Calculated properties

A neutral vacancy on the Te sublattice (V_Te) (site 2 of 2) in a sheet of Mo2SSeTe2 (calculated in a cell of 36 atoms) was studied in N12-SX, where its theoretical largest energy gap near the Fermi level equals 1.492 eV and its theoretical energy gap between occupied and unoccupied states equals 1.492 eV.